First-principles data

Calculations on Ga3 Ru7 in C2/m with PET-OMAD-S (machine-learned potential) yield an E$_f$ of 0.0 eV/atom. Calculations on B4 N1 P2 Sb1 in P3m1 with PBEsol yield an E$_f$ of 0.1 eV/atom. Calculations on As1 Nb3 S6 in P2$_1$/m with r2SCAN+D3(BJ) (remark: doubtful: it includes the strain energy of another functional's geometry) yield an E$_f$ of -0.9 eV/atom. Calculations on alpha-LiNbWO$_6$ with LDA (remark: doubtful: it includes the strain energy of another functional's geometry) yield an E$_f$ of -2.8 eV/atom. Calculations on PbCdSn2Se4 in I4/mmm with r2SCAN yield an E$_f$ of -0.5 eV/atom. Calculations on ZrSnSe2Te2 in P-3m1 with rev-vdW-DF2 yield an E$_f$ of -0.6 eV/atom. With HSE06+D3(BJ), we obtain for Hf2 S4 Se6 Sn3 in P3m1 (remark: doubtful: it includes the strain energy of another functional's geometry) an E$_f$ of -1.0 eV/atom. With r2SCAN, we obtain for Hf6 In2 Rh1 in P$\bar{6}$2m an E$_f$ of -0.4 eV/atom. Calculations on Hg2 Mg1 S2 Se1 in I4mm with r2SCAN (remark: doubtful) yield an E$_f$ of -0.5 eV/atom. Calculations on Cu3 Hf2 Pt3 in Pmmm with r2SCAN yield an E$_f$ of -0.6 eV/atom. With BEEF-vdW, we obtain for Ni1 Pt1 Ta5 Ti1 in Pmm2 (remark: doubtful: it includes the strain energy of another functional's geometry) an E$_f$ of -0.3 eV/atom. With MACE-MPA-0 (machine-learned potential), we obtain for Mn1 P1 Pd5 in P4/mmm an E$_f$ of -0.4 eV/atom.